DFT-r2SCAN predicts that Hf₂Pt₃Zn₂ (C2/m) has a number of electrons in occupied 5d states per Hf atom of 3.1, a normalized first moment of the occupied Hf 5d projected density of states about E_F of -3.58 eV, a number of electrons in occupied 5d states per Pt atom of 9.0, a normalized first moment of the occupied Pt 5d projected density of states about E_F of -4.22 eV, a number of electrons in occupied 3d states per Zn atom of 10 and a normalized first moment of the occupied Zn 3d projected density of states about E_F of -7.81 eV. DFT-r2SCAN predicts that Y₃MgFe (C2/m) has a number of electrons in occupied 4d states per Y atom of 2.2, a normalized first moment of the occupied Y 4d projected density of states about E_F of -1.18 eV, a number of electrons in occupied 3d states per Fe atom of 6.8 and a normalized first moment of the occupied Fe 3d projected density of states about E_F of -2.37 eV. DFT-r2SCAN gives YAu₄Sb (F4̄3m) a number of electrons in occupied 4d states per Y atom of 1.9, a normalized first moment of the occupied Y 4d projected density of states about E_F of -3.62 eV, a number of electrons in occupied 5d states per Au atom of 9.7, a normalized first moment of the occupied Au 5d projected density of states about E_F of -4.85 eV, a number of electrons in occupied 5s states per Sb atom of 1.8 and a normalized first moment of the occupied Sb 5s projected density of states about E_F of -9.01 eV. DFT-r2SCAN gives Sr2LaPd (P4/nmm) a number of electrons in occupied 5d states per La atom of 2.1, a normalized first moment of the occupied La 5d projected density of states about E_F of -2.07 eV, a number of electrons in occupied 4f states per La atom of 0.2, a normalized first moment of the occupied La 4f projected density of states about E_F of -2.34 eV, a number of electrons in occupied 4d states per Pd atom of 9.3 and a normalized first moment of the occupied Pd 4d projected density of states about E_F of -3.63 eV. DFT-r2SCAN gives NiIr₅ (Amm2) a number of electrons in occupied 3d states per Ni atom of 8.7, a normalized first moment of the occupied Ni 3d projected density of states about E_F of -2.24 eV, a number of electrons in occupied 5d states per Ir atom of 7.9 and a normalized first moment of the occupied Ir 5d projected density of states about E_F of -4.07 eV. DFT-r2SCAN gives Ru₂ZnAl₃ (P4/mmm) a number of electrons in occupied 4d states per Ru atom of 7.7, a normalized first moment of the occupied Ru 4d projected density of states about E_F of -2.47 eV, a number of electrons in occupied 3d states per Zn atom of 9.9, a normalized first moment of the occupied Zn 3d projected density of states about E_F of -7.99 eV, a number of electrons in occupied 3p states per Al atom of 2.2 and a normalized first moment of the occupied Al 3p projected density of states about E_F of -4.13 eV. DFT-r2SCAN predicts that V3Mo2Cr (Cmmm) has a number of electrons in occupied 3d states per V atom of 3.9, a normalized first moment of the occupied V 3d projected density of states about E_F of -1.61 eV, a number of electrons in occupied 4d states per Mo atom of 5.4, a normalized first moment of the occupied Mo 4d projected density of states about E_F of -2.18 eV, a number of electrons in occupied 3d states per Cr atom of 5.1 and a normalized first moment of the occupied Cr 3d projected density of states about E_F of -1.67 eV. r2SCAN+rVV10 gives La₆As₂Se₃S (C2/m) a number of electrons in occupied 5d states per La atom of 2.0, a number of electrons in occupied 4f states per La atom of 0.2, a normalized first moment of the occupied La 4f projected density of states about E_F of -2.37 eV, a number of electrons in occupied 4s states per As atom of 1.4, a normalized first moment of the occupied As 4s projected density of states about E_F of -10.65 eV and a number of electrons in occupied 4p states per As atom of 3.7. r2SCAN+rVV10 gives Ag₃Co(NH₃)₂(CN)₆ (C2/c) a number of electrons in occupied 4d states per Ag atom of 9.8, a centre of gravity of the occupied Ag 4d states with respect to the top of the valence band of -2.30 eV, a number of electrons in occupied 3d states per Co atom of 7.6, a centre of gravity of the occupied Co 3d states with respect to the top of the valence band of -3.09 eV, a number of electrons in occupied 2p states per C atom of 2.5 and a centre of gravity of the occupied C 2p states with respect to the top of the valence band of -4.29 eV. r2SCAN+rVV10 predicts that PbCeAg₂Br₈ (P1̄) has a number of electrons in occupied 4f states per Ce atom of 1.0, a centre of gravity of the occupied Ce 4f states with respect to the top of the valence band of -1.49 eV, a number of electrons in occupied 4p states per Br atom of 5.3 and a centre of gravity of the occupied Br 4p states with respect to the top of the valence band of -2.30 eV. r2SCAN+rVV10 gives C₈H₃Cl₂FN₂ (P2₁/c) a number of electrons in occupied 2p states per C atom of 2.6, a centre of gravity of the occupied C 2p states with respect to the top of the valence band of -5.24 eV, a number of electrons in occupied 1s states per H atom of 0.7, a centre of gravity of the occupied H 1s states with respect to the top of the valence band of -5.83 eV, a number of electrons in occupied 2p states per N atom of 3.6 and a centre of gravity of the occupied N 2p states with respect to the top of the valence band of -3.89 eV. DFT-r2SCAN predicts that Ca₂Ru₃RhSi₄ (P4̄m2) has a number of electrons in occupied 4d states per Ru atom of 7.7, a normalized first moment of the occupied Ru 4d projected density of states about E_F of -2.49 eV, a number of electrons in occupied 4d states per Rh atom of 8.5, a normalized first moment of the occupied Rh 4d projected density of states about E_F of -3.23 eV, a number of electrons in occupied 3p states per Si atom of 2.9 and a normalized first moment of the occupied Si 3p projected density of states about E_F of -3.56 eV. r2SCAN+rVV10 predicts that Na₃La₅Cl₁₈ (P6̄) has a number of electrons in occupied 5d states per La atom of 1.6, a number of electrons in occupied 4f states per La atom of 0.2, a centre of gravity of the occupied La 4f states with respect to the top of the valence band of -1.22 eV, a number of electrons in occupied 3p states per Cl atom of 5.5 and a centre of gravity of the occupied Cl 3p states with respect to the top of the valence band of -1.42 eV. r2SCAN+rVV10 predicts that Cs₃Tb₂Br₉ (R3̄c) has a number of electrons in occupied 5p states per Cs atom of 6.0, a centre of gravity of the occupied Cs 5p states with respect to the top of the valence band of -6.54 eV, a number of electrons in occupied 5d states per Tb atom of 1.8, a number of electrons in occupied 4p states per Br atom of 5.5 and a centre of gravity of the occupied Br 4p states with respect to the top of the valence band of -1.16 eV. r2SCAN+rVV10 predicts that C₁₅H₁₂Au₂Cl₆N₄ (P1̄) has a number of electrons in occupied 5d states per Au atom of 8.9, a centre of gravity of the occupied Au 5d states with respect to the top of the valence band of -4.37 eV, a number of electrons in occupied 2p states per C atom of 2.8, a centre of gravity of the occupied C 2p states with respect to the top of the valence band of -4.94 eV, a number of electrons in occupied 2p states per N atom of 3.1 and a centre of gravity of the occupied N 2p states with respect to the top of the valence band of -6.07 eV. DFT-r2SCAN predicts that Zr₂NbRh₅ (Pbam) has a number of electrons in occupied 4d states per Zr atom of 2.9, a normalized first moment of the occupied Zr 4d projected density of states about E_F of -3.22 eV, a number of electrons in occupied 4d states per Nb atom of 3.9, a normalized first moment of the occupied Nb 4d projected density of states about E_F of -3.47 eV, a number of electrons in occupied 4d states per Rh atom of 8.3 and a normalized first moment of the occupied Rh 4d projected density of states about E_F of -3.04 eV.